We ran DFT (PBE) on Zn4CdMg3O8 (Pm, monoclinic) (at 3 GPa) and found that its mean atomic volume is 13 Å³ per atom. We ran DFT-LDA on antiperovskite La3InN (Pm-3m) (-2% biaxial strain in the (001) plane) and found that its density of states within about 0.2 eV of the Fermi energy is 0.527 states/eV per atom. When B3 BeS is calculated with PBEsol+D3(BJ)-ATM, the mean atomic volume is 14 Å³ per atom. We ran r2SCAN+SOC on MoW (Cmmm, orthorhombic) and found that its density of states within about 0.2 eV of the Fermi energy is 0.466 states/eV per atom. When MgGe2O4 (Imma) is calculated with MACE-MPA-0 (machine-learned potential), the incompressibility is 104 GPa. When Sr2RuSnO6 (C2/m) (+0.5% uniaxial strain along [100]) is calculated with SevenNet-l3i5 (machine-learned potential), the strain-induced change in total energy is 0.153 meV/atom and the uniaxial stress σ (positive in tension) is 0.745 GPa. When umangite (Cu3Se2) (-1% biaxial strain in the (001) plane) is calculated with PBE+D4, the density of states within about 0.2 eV of the Fermi energy is 0.827 states/eV per atom. When NiCo2Nb3Si3 (P3m1, trigonal) (on the lattice of V3Co2NiSi3) is calculated with DFT (PBE), the density of states within about 0.2 eV of the Fermi energy is 0.510 states/eV per atom. We ran DFT (PBE) on trigonal Se (P3121) and found that its minimum optical phonon frequency ω_min at the Γ point (imaginary modes negative) is 91.34 1/cm. When GaBAs2 (R3m, rhombohedral) (+2% biaxial strain in the (10-10) plane) is calculated with PBE+D3, the strain-induced change in total energy is 9.102 meV/atom and the half-trace of the in-plane stress tensor (compression negative) is 3.808 GPa. We ran PBE+D3(BJ) on AuO2 (Cmcm, orthorhombic) (-1.6% uniaxial strain along [100]) and found that its a is 2.993 Å, its cell parameter along the b axis is 10.87 Å, its lattice constant c is 5.144 Å, its theoretical density is 9.087 g cm⁻³, its average nearest-neighbor distance ⟨dNN⟩ is 1.977 Å and its distance from oxygen to the closest atom in its first coordination shell is 1.976 Å. When Nb2SrC2 (P2/m, monoclinic) (-2% biaxial strain in the (010) plane) is calculated with DFT (PBEsol), the mean atomic volume is 17 Å³ per atom.